First-principles data

Task: estimate the r2SCAN result for Mg2Hf2SbAs (space group No. 63).
Answer: mean separation ⟨d⟩ between arsenic and its 9 closest neighbors 2.935 Å